DFT results

crystal & space group & case & theory & remark & formation energy per atom [eV per atom] & measured \\
\hline
CrAg3 & Pm-3m & - & PET-OMat-S (machine-learned potential) & - & 0.27 & - \\
Y₃SiN & Pm3̄m & - & SevenNet-l3i5 (machine-learned potential) & - & -1.00 & - \\
SnY₂ & P4/nmm & - & HSE06 & - & -0.76 & - \\
KSbBr₄ & C2/m & - & PBEsol+D3 & - & -1.44 & - \\
SnCoIrCu & F4̄3m & - & PBEsol & - & 0.01 & - \\
TiSrP₂O₈ & C2/c & - & PBEsol & - & -2.75 & - \\
SnAlV₄ & I422 & - & LDA & - & 0.16 & - \\
HfSn2Se6 & C2/m & - & vdW-DF & doubtful: it includes the strain energy of another functional's geometry & -0.60 & - \\
BaAs & P63/mmc & - & HSE06 & doubtful: it includes the strain energy of another functional's geometry & -1.12 & - \\
Ga₂Ir₂ScSr & P3̄m1 & - & vdW-DF2 & - & -0.76 & - \\
Pd₃Ba₂P₃ & Immm & - & vdW-DF3-opt1 & doubtful: it includes the strain energy of another functional's geometry & -0.90 & - \\
Ga₇AgEu₂ & P4̄m2 & - & PBE+U & - & -0.42 & - \\
AsSe2 & R-3m & - & OFR2 & doubtful: it includes the strain energy of another functional's geometry & -0.02 & - \\
CuNiCl₆ & R3̄ & - & r²SCAN & - & -0.50 & - \\
SnCo₃Y₃ & Cmcm & - & AM05 & doubtful: it includes the strain energy of another functional's geometry & -0.30 & - \\
Pd₅Ca & F4̄3m & - & PBEsol & - & -0.29 & - \\
PbFBr & P4/nmm & - & HSE06 & doubtful: it includes the strain energy of another functional's geometry & -1.74 & - \\
Sr2Sb2O7 & C2/m & - & r²SCAN & - & -2.18 & - \\
Li₂CsAsO₄ & I4̄2m & - & r²SCAN & - & -1.88 & - \\
NiO2 & I41/amd & - & MS0 & doubtful: it includes the strain energy of another functional's geometry & -0.74 & - \\
AlTaN & P4/nmm & - & PBEsol & - & -0.70 & - \\
CdZnTi₄ & Pmmn & - & HSE06 & - & -0.10 & - \\
Ti2NbMoCo4Al4 & Cm & - & r²SCAN & - & -0.28 & - \\
Ga₂BaGeO₆ & R3̄ & - & SevenNet-l3i5 (machine-learned potential) & - & -2.03 & - \\
SnAg₂Pd₃ & Cmmm & - & r²SCAN & - & -0.29 & - \\
Ru₄CrV₅ & P4/mmm & - & HSE06 & - & -0.28 & - \\
BaSn7P10 & P1 & - & PET-MAD-S 1.6+D3(BJ) (machine-learned potential) & - & -0.16 & - \\
Mn5SeTe4 & I-4m2 & spins ferromagnetic & LDA & doubtful: it includes the strain energy of another functional's geometry & 0.41 & - \\
CoMn & Pnma & - & r²SCAN & - & 0.35 & - \\
AuNa₅Cl₄ & C2/m & - & r2SCAN-L & doubtful: it includes the strain energy of another functional's geometry & -1.65 & - \\
In₅Co₄Fe & P4/mmm & - & MACE-MPA-0 (machine-learned potential) & - & 0.16 & - \\
PbO2 & C2/m & - & r²SCAN & - & -0.96 & PbO2 (β, tetragonal, P42/mnm): formation enthalpy = -276.6 kJ/mol, or -0.9556 eV/atom (298 K) \\